LuMg(100) deposited on CrN(100) by r2SCAN+rVV10 → shortest distance across 2.18 Å, interface dipole -0.618 eV
Ag(100) deposited on SrZnO2(101), coincidence cell 2 by r2SCAN+rVV10 → shortest distance across 2.39 Å, interface dipole 1.06 eV